First-principles data

formula, symmetry, theory, result
WSeS, P-6m2, r2SCAN+rVV10, volume 19 Å3/atom
Hf2AlSi2, "Immm, #71", "the Boltzmann equation for a metal (r2SCAN, scaled by Ziman's formula, with PBEsol's spin-orbit correction)", phonon contribution to the resistivity at 77 K from Ziman's formula with the r2SCAN functional and any spin-orbit coupling (SOC) correction 3.55 micro-ohm cm
ordered Cs0.5Na0.5FeSiO4, "P2_1, #4", r2SCAN+U+rVV10, theoretical minimum direct band gap 3.16 eV; theoretical band gap with SOC 3.15 eV
MgZnGeO4, "Imma, #74", HSE06, theoretical minimum direct band gap 4.21 eV; theoretical band gap with SOC 4.21 eV; theoretical density 5.22 g/cm³; decomposition energy (negative if stable) 21 meV atom⁻¹